carbon substituting for oxygen near the interface of amorphous Al2O3 on amorphous InGa3Zn2O8, 1.8 angstroms inside the InGa3Zn2O8 (amorphous) from interface 1 by HSE06 hybrid DFT (remark: one site in one model; shallow levels aren't counted; includes a wider rearrangement of the stack; its depth differs with its charge) => stable charge state q for any E_F in the a-InGa3Zn2O8 gap 6 e
tin substituting for gallium near the interface of amorphous HfO2 on amorphous InGa3Zn2O8, interface 1, depth 6.3 Å into a-InGa3Zn2O8, 5 oxygen neighbors by r2SCAN meta-GGA (remark: one site in one model; shallow levels aren't counted) => stable charge state q for any E_F in the a-InGa3Zn2O8 gap 1 e